r2SCAN+SOC gives a neutral Nb vacancy defect (site 2 of 3) in Nb₁₀Si₇ (P-31m, #162) (34 atoms per supercell) (remark: doubtful: the average over energy may be far from the value at the Fermi level itself, and can even change the other way) an electronic DOS in a window of about ±0.4 eV centered on the Fermi energy of 0.473 states/eV per atom.
DFT-LDA gives germanium disulphide (GeS₂) (P4₂/nmc, #137) a hole effective mass mh* harmonically averaged over directions of 0.972 m_0.
BEEF-vdW gives NbRu₃Co₂Al₄(110) surface (P4mm, #99) (t_film = 8.5 Å) a theoretical band gap Eg of 0.0 eV.
r2SCAN meta-GGA gives a neutral Pd vacancy defect (next to 4 Nb and 8 Pd) in NbPd₆Zn (P4/mmm, #123) (32 atoms per supercell) an avg. 1NN radial relaxation around the defect (+ outward, − inward) of -0.057 Å and a maximum change in position of a host atom of 0.075 Å.
HSE06 hybrid DFT gives a neutral Pd vacancy defect (next to 8 Pd and 4 Sb) in Pd₅Cu₂Sb (C2/m, #12) (vs. pure elements, 32 atoms/cell) (remark: doubtful: it includes the strain energy of another functional's geometry) a formation energy of 0.7 eV.
DFT (PBEsol) predicts that NbCo₃NiAg (R3m, #160) has a magnetic moment of 0.4 μB/atom.
HSE06 hybrid DFT gives Hg at the Zn position (next to 3 S and 1 Te) in Zn₄SSeTe₂ (R3m, #160) (substituted fraction x = 1/16) a theoretical largest gap near EF of 1.228 eV and a theoretical energy separation between the highest filled and lowest empty states of 1.228 eV.
r2SCAN meta-GGA predicts that a neutral native P interstitial in In₃P₂Sb (P3m1, #156) (48 atoms per supercell) (remark: doubtful: the moment doesn't fit the electron count, so bands are partly filled on this k-mesh) has a net spin magnetisation per cell of 0.556 Bohr magnetons and a largest atomic spin magnetic moment of 0.144 Bohr magnetons.
r2SCAN meta-GGA gives zinc blende lithium chloride(110) surface (t_film = 3.8 Å) a surface energy σ of 0.2 J/m^2.
r2SCAN meta-GGA gives Mg₃La₄Co₂(110) surface (P2/m, #10) (t_film = 13.2 Å) a nearest-neighbor distance averaged over all atoms of 2.607 Å, a height difference between the highest and lowest nuclei in the film of 12.76 Å and a closest atom–atom distance of 2.131 Å.
optB88-vdW predicts that CaZn₄Al₂(101) surface (I4/mmm, #139) (t_film = 12.3 Å) (remark: doubtful: it includes the strain energy of another functional's geometry) has a surface energy σ of 0.8 J/m^2.
r2SCAN+D4 predicts that a neutral As vacancy defect (site 2 of 2) in ordered GaAs₀.₇₅Sb₀.₂₅ (Pmm2, #25) (32 atoms per supercell) has a net spin magnetisation per cell of 0.934 Bohr magnetons and a largest atomic spin magnetic moment of 0.090 Bohr magnetons.
r2SCAN meta-GGA predicts that neutral antisite Pd on the In sublattice in CrPd₆In (P4/mmm, #123) (32 atoms per supercell) has an electronic DOS in a window of about ±0.4 eV centered on the Fermi energy of 1.002 states/eV per atom, a net spin magnetisation per cell of 0.003 Bohr magnetons and a largest atomic spin magnetic moment of 3.521 Bohr magnetons.
TM gives a neutral S vacancy defect in La₃SeS₂ (P-3m1, #164) (vs. pure elements, 24 atoms/cell) (remark: doubtful: it includes the strain energy of another functional's geometry) a formation energy of 5.0 eV.
r2SCAN meta-GGA gives Mg₅In(10-10) surface (R32, #155) (t_film = 4.7 Å) an electronic DOS in a window of about ±0.2 eV centered on the Fermi energy of 0.525 states/eV per atom.
r2SCAN+D3(BJ)-ATM predicts that Sb substituting for S in Rb2Cu2STe (Amm2) (1 in 6) has a net spin magnetisation per cell of 1 Bohr magnetons and a largest atomic spin magnetic moment of 0.227 Bohr magnetons.
DFT (PBEsol) predicts that Cu at the Ge position (4-fold site) in trigermanium tetranitride (Ge₃N₄) (I4₁/amd, #141) (substituted fraction x = 1/12) has a theoretical largest gap near EF of 1.622 eV and a theoretical energy separation between the highest filled and lowest empty states of 0.000 eV.
rev-vdW-DF2 predicts that YGeS(100) surface (I4/mmm, #139) (t_film = 7.5 Å) (remark: doubtful: it includes the strain energy of another functional's geometry) has a surface energy σ of 1.2 J/m^2.
DFT-LDA gives Cu at the Ge position in Sc₃CoGa₃Ge₂ (P31m, #157) (substituted fraction x = 1/6) (remark: doubtful: it includes the strain energy of another functional's geometry) a ΔE_sub of 0.7 eV.
r2SCAN meta-GGA predicts that Ca substituting for Mg (site 1 of 2) in SrMg2Rh (R3m) (1 in 16) has a unit-cell parameter a of 4.610 Å, a c of 17.04 Å, an average distance from the dopant site to its 6 nearest neighbors of 3.008 Å and a volume change per atom of 0.635 %.
MACE-MPA-0 (machine-learned potential) gives Pd₇AuIn₄ (Cm, #8) (dopant pair: middle) a pair interaction energy (negative = attractive) of 0.103 eV.
HSE06 hybrid DFT gives a neutral vanadium vacancy defect (8-fold site) in V₅P₃ (P6₃/mcm, #193) (P-rich limit, 32-atom supercell) (remark: doubtful: it includes the strain energy of another functional's geometry) a formation energy of 0.0 eV.
r2SCAN meta-GGA predicts that ordered LiTe₀.₅S₁.₅(001) surface (P2₁/c, #14) (t_film = 3.8 Å) has an ionization potential of 6.1 eV.
r2SCANh gives P substituting for Sb in In3AlAs3Sb (Pmm2) (1 in 4) a theoretical largest gap near EF of 0.917 eV and a theoretical energy separation between the highest filled and lowest empty states of 0.917 eV.
M11 predicts that CsRb₂Na₁₅As₆ (P31m, #157) has a theoretical band gap Eg of 4.5 eV.
HSE06 hybrid DFT gives Ge at the Si position in Ca₂Pd₃Si (R-3m, #166) (substituted fraction x = 1/4) an electronic DOS in a window of about ±0.4 eV centered on the Fermi energy of 0.241 states/eV per atom.
DFT (PBEsol) predicts that the (010) surface of Sc5As4Se (Immm) (8.1 Å film) has a surface energy σ of 0.8 J/m^2.
r2SCAN+D3(BJ) gives Ag₄Cu(110) surface (P4/mmm, #123) (t_film = 6.1 Å) an electronic DOS in a window of about ±0.2 eV centered on the Fermi energy of 0.287 states/eV per atom.
DFT (PBEsol) gives LuTeH (P-6m2, #187) a C44 of 74.49 GPa, a Poisson's ratio (Hill) of 0.190, a polycrystalline P-wave velocity of 4.141 km/s, a polycrystalline shear wave velocity of 2.563 km/s and an elastic Debye temperature θD of 323.5 K.
DFT (PBEsol) gives Nb2FeB2 (P4/mbm) (remark: doubtful) a MAE (positive for easy axis) of 0.036 meV/atom and an E_MCA/V (easy axis positive) of 0.514 MJ/m³.
HSE06 hybrid DFT predicts that Mg₆IrPd₂(0001) surface (P-3m1, #164) (t_film = 8.5 Å) (remark: doubtful) has an electronic DOS in a window of about ±0.2 eV centered on the Fermi energy of 0.361 states/eV per atom.
SevenNet-0 (machine-learned potential) predicts that NiCu₃Al₃ (R3m, #160) (remark: without LO-TO splitting) has an ω_max(Γ) of 360 cm-1.